First-principles data

Formula  Symmetry  experiment  Theory  Calculated band gap [eV]
monoclinic tetrafluoroethylene  #14  -  hybrid DFT (HSE06)  6.66
trigonal strontium metatantalate  #162  SrTa2O6 (phase not stated): band gap = 4.4 eV (powder)  hybrid DFT (HSE06)  6.06